Simulation summary

Formula; Case; Functional; Shortest cell edge in the pseudocubic setting [angstrom]; Second-longest pseudocubic lattice parameter [angstrom]; Largest pseudocubic lattice parameter [angstrom]
antipolar orthorhombic (Pbca) HfO2 with Ce on 6.25% of the cation sites, with the dopants filling adjacent cation planes in turn, normal to the polar phase's c axis; unstrained Hf₃₀Ce₂O₆₄ supercell; r2SCAN+rVV10; 5.024; 5.073; 5.239